{"compound": "amorphous In-Ga oxide (In:Ga = 2:1)", "system": "O atom (bonded to 2 In and 2 Ga; 3.97 Å from the defect) at interstitial H (charge -1; as a hydroxyl; nearest metals In at 2.4 Å, In at 2.5 Å, In at 2.5 Å, In at 2.9 Å and Ga at 3.2 Å)", "method": "LAK on r2SCAN geometries", "remark": "such values missed their lab check; a learned potential made the glass; it may ionize in a larger cell; metals trap two of the electrons, and in HSE06 such forms are almost never as stable as charge +1; includes a lasting rearrangement of the glass", "quadrupole coupling C_Q of ¹⁷O [MHz]": -1.50}
{"compound": "monoclinic zirconia", "space_group": "No. 14", "system": "Cl_O-Mg_Zr pair, charge -2, spin 1/2, on the O site with 3 Zr at a mean 2.09 Å, about C1 symmetry, nucleus: O with 4 Zr at 2.12 to 2.29 Å, 2.12 Å from the atom with the most spin", "method": "HSE06 hybrid DFT", "isotropic ¹⁷O hyperfine coupling a [MHz]": 1.27, "axial ¹⁷O hyperfine coupling b (A∥ = a + 2b) [MHz]": -6.57, "quadrupole coupling eQVzz/h of ¹⁷O [MHz]": -0.37, "field-gradient asymmetry η": 0.73, "net spin on the atom (in its Voronoi cell) [electrons]": 0.073, "net p spin on the atom (in its PAW sphere) [electrons]": 0.015}
{"compound": "amorphous ternary oxide containing indium and zinc in a mole ratio of 1 to 5", "system": "O atom (bonded to 1 In and 3 Zn; 3.64 Å from the defect) at an O vacancy (charge +2; the missing O was bonded to 4 Zn; nearest metals Zn at 2.1 Å, Zn at 2.4 Å, Zn at 2.5 Å, Zn at 3.1 Å and Zn at 3.2 Å)", "method": "r2SCAN meta-GGA", "remark": "not checked against measurements; a learned potential made the glass; includes a lasting rearrangement of the glass; without the cell's charged background, about 0.2 eV higher per unit of positive charge; with the core hole its sign may differ", "initial-state O 1s binding-energy shift (relative to its element's mean in the defect-free film) [eV]": 0.42, "initial-state O 1s binding-energy shift (relative to the same atom without the defect) [eV]": 0.69}
{"compound": "cubic diamond (carbon)", "system": "Zn_C defect, charge -1, spin 1/2, about C3v symmetry, nucleus: C with 4 C at 1.51 to 1.56 Å, 4.15 Å from the atom with the most spin, mean of 3 alike", "method": "r2SCAN on HSE06 geometries", "net spin on the atom (in its Voronoi cell) [electrons]": 0.014}
{"compound": "H adatom on H-precovered (13.8 per nm²), Si-terminated TaSi2(10-12)", "system": "periodic surface cell of 1.53 square nanometres", "method": "rev-vdW-DF2", "remark": "the surface itself rearranges", "shortest bond from adsorbate H to surface Si [Å]": 1.67, "shortest bond from adsorbate H to surface Ta [Å]": 1.87}
{"compound": "Q³ α-cristobalite SiO2(101) surface (4.9 SiOH nm⁻²)", "system": "band of the rock of CH2 bonded to two C (mixed with the rock of CH3 bonded to C; one mode per cell) at the reacting site before the step O-Ru(EtCp)* + N2H4 → O-Ru(NHNH2)* + EtCpH (earlier: Ru(EtCp)(dmpd) binds at O-H and loses dmpd as Hdmpd; dmpd = 2,4-dimethylpentadienyl), slab model with a cell area of 1.6 nm²", "method": "DFT (PBEsol)", "remark": "not checked against measurements; another conformer than in r2SCAN+rVV10", "infrared intensity (per cell, field normal to the surface) [km/mol]": 2.7}
{"compound": "the gas-phase dissociative electron attachment e⁻ + AlMe2(OSiMe3) → AlMe(OSiMe3) + CH3⁻", "method": "CCSD(T)//ωB97X-D3(BJ)", "remark": "not checked against measurements", "thermochemical threshold energy at 0 K [eV]": 3.49}
{"compound": "interstitial H in amorphous InGaZnO4 (cooled at 3 K/ps)", "method": "DD-PBE0", "remark": "a learned potential made the glass; the activation energy is too high, to judge by measurements", "standard deviation over samples of the long-range migration barrier from the deepest site (charge +1) [eV]": 0.09}